Simulation summary

Calculations on a (100)-oriented AlVO3 surface [P21/m] (9.8 Å thick film) with HSE06 hybrid DFT (remark: not the ground state) yield an E_vac − E_VBM of 6.1 eV. Calculations on a film, in (110) orientation, of AlCoFe4 (approx. thickness 8 Å, Sn instead of the outermost Al) with HSE06 hybrid DFT yield a net spin moment of 2.2 μB per atom.